At the TM level, Mn substituting for Zn (12-fold site) in Ti3Zn3N (Fd-3m) (1 in 12) shows a density of states within about 0.4 eV of the Fermi energy of 0.665 states/eV per atom, a spin polarization near E_F of -0.30 %, a total spin moment m_s of the cell of 2.216 μ_B and a maximum site-projected spin moment of 2.225 μ_B. According to r2SCAN, a neutral fluorine interstitial in InCrGaF6 (C2) (27-atom cell) has a total spin moment m_s of the cell of 11 μ_B and a maximum site-projected spin moment of 3.275 μ_B.